1. CoNiCu in P4mm: optB88-vdW (remark: doubtful: it includes the strain energy of another functional's geometry) ΔEf 0.11 eV atom⁻¹
2. PdAu6In2 in C2/m: LDA D(E) averaged from about 0.2 eV below to about 0.2 eV above EF 0.288 states/eV per atom
3. SrN6 in Fddd, (010) surface, 5.7 Å film: HSE06 calculated Eg^dir 5.325 eV
4. KTaO3 in Pm-3m, Ga incorporated on the Ta sublattice, on 1 of 8 sublattice sites: LAK total magnetization of the cell 1.999 μ_B, maximum atom-resolved spin moment 0.186 μ_B
5. Y2TeSe in P4mm, (110) surface, 8.7 Å film: LDA+SOC surface energy per unit area 0.57 J/m^2
6. MnCr2WO8 in Cmmm, neutral vacant O site (next to 1 Cr, 1 Mn and 1 W), vs. pure elements, 24 atoms/cell: HSE06 (remark: not the ground state; doubtful: it includes the strain energy of another functional's geometry) E_form 2.55 eV
7. V3Cu2 in I4/mmm, (001) slab, 13.7 Å thin film: BLYP calculated band gap Eg 0.00 eV
8. HfZr3S6Se2 in P2/m: HSE06+D3(BJ) bulk elastic modulus 45 GPa
9. trigonal BaSi2 in P-3m1, Ta incorporated on the Ba sublattice, with 16.7% tantalum: PBEsol D(E) averaged from about 0.4 eV below to about 0.4 eV above EF 0.479 states/eV per atom
10. Eu2O2S in P-3m1: CHGNet 0.3.0 (machine-learned potential) volume 18.0 Å³/atom
11. CdO in P6_3/mmc, (11-20) slab, 9.6 Å thin film: HSE06 conduction band minimum below the vacuum level 4.50 eV
12. CaAg4Al8Si in P4mm, neutral antisite Si on the Ag sublattice (site 4 of 4), vs. pure elements, 28 atoms/cell: PBEsol E_form 0.24 eV
13. Mg2CdZnSe4 in I-42m, I substituting for Se, 1 in 16: MACE-MPA-0 (machine-learned potential) substitution energy E_sub 0.88 eV
14. Y3PTe2 in P-3m1, (10-10) slab, 14.3 Å thin film: r2SCAN D(E) averaged from about 0.2 eV below to about 0.2 eV above EF 0.472 states/eV per atom
15. YNb2B6 in P6/mmm, (10-10) surface, 18.8 Å film: HISS (remark: doubtful: it includes the strain energy of another functional's geometry) surface energy per unit area 4.08 J/m^2
16. Mg3V2O8 in Cmce, Se substituting for O (site 1 of 3), 1 in 16: HSE12 calculated max. energy gap near EF 3.224 eV, calculated energy gap between occupied and unoccupied states 3.224 eV [experimental value: undoped Mg3V2O8 (Cmce): optical gap = 3.85 eV (fundamental absorption boundary, optical absorption)]
17. LaBiTe in Pnma, (100) slab, 4.0 Å thin film: HSE06 workfunction 3.88 eV
18. RbHgGaF6 in P312, neutral vacant F site, supercell size: 27 atoms: HISS calculated max. energy gap near EF 3.330 eV, calculated energy gap between occupied and unoccupied states 1.911 eV, total magnetization of the cell 1 μ_B, maximum atom-resolved spin moment 0.325 μ_B
19. Sn7C in P-43m: r2SCAN-L D(E) averaged from about 0.4 eV below to about 0.4 eV above EF 0.357 states/eV per atom, ΔH_mix from the Fd-3m end members Sn and C 387.0 meV atom⁻¹
20. NbIrB3 in Cmcm, (001) slab, 4.7 Å thin film: r2SCAN average nearest-neighbor distance 1.997 angstrom, extent of the slab's atomic coordinates along the surface normal 3.192 angstrom, closest atom–atom distance 1.756 angstrom
21. Sr2Pt4Al3Si in C222, neutral Si-on-Al antisite (4-fold site), 30-atom cell: HSE06 D(E) averaged from about 0.4 eV below to about 0.4 eV above EF 0.406 states/eV per atom
22. Np2SO in P4/mmm: MS-PBEl D(E) averaged from about 0.4 eV below to about 0.4 eV above EF 2.124 states/eV per atom, degree of spin polarisation around EF 71.36 %, maximum atom-resolved spin moment 3.611 μ_B
23. PtAg3 in I4/mmm, (100) surface, 4.0 Å film: r2SCAN+SOC D(E) averaged from about 0.2 eV below to about 0.2 eV above EF 0.452 states/eV per atom
24. Sr4Ag in Fdd2: PET-OMat-S (machine-learned potential) lowest optical phonon frequency at Γ (imaginary shown as negative) 34.33 cm⁻¹